formula  symmetry  case  functional  result
Ti₂TaW₃(112̄0) surface  P3m1  d_slab = 9.0 Å  DFT-PBEsol  average DOS within approximately ±0.2 eV of the Fermi level 1.166 states/eV per atom
Na₆PbO₅  I4mm  -  RPBE  calculated widest band gap in the vicinity of the Fermi level 1.863 eV; calculated energy of the lowest unoccupied state relative to the highest occupied state 0.931 eV
TiSi (titanium monosilicide)  Cmmm  (100) surface plane, d_slab = 10.9 Å  RPBE  work function Φ 3.76 eV
ordered Mg₀.₂₅Zn₀.₇₅O  Amm2  -  DFT-PBEsol  lattice parameter along the a axis 3.264 Å; lattice parameter b 7.797 Å; unit-cell edge length c 7.791 Å